LDA run on (110)-oriented C₂CrTa surface (space group #123), 8.6 Å thick (remark: doubtful) finished: electron work function = 4.4 eV